Crystal & Symmetry & Functional & Elastic constant C44 [GPa] & Poisson's ratio (Hill average) & Longitudinal speed of sound in a polycrystal [km/s] & Transverse speed of sound in a polycrystal [km/s] & Elastic Debye temperature [K] \\
\hline
intermetallic SrNi$_{2}$Al & R$\bar{3}$m, rhombohedral & PET-OMat-S (machine-learned potential) & 16.26 & 0.296 & 4.485 & 2.413 & 296.1 \\